HSE run on cubic Ca3ZnO (space group Pm-3m), +2% isotropic strain within the (110) plane finished: density of states within about 0.2 eV of the Fermi level = 0.439 states/eV per atom, energy relative to the unstrained cell = 4.917 meV/atom, mean in-plane stress, positive in tension = 1.854 GPa
r²SCAN run on orthorhombic ordered Mg0.25Hg0.25Zn0.5Te (space group Amm2), +2% isotropic strain within the (010) plane finished: energy relative to the unstrained cell = 6.224 meV/atom, mean in-plane stress, positive in tension = 1.599 GPa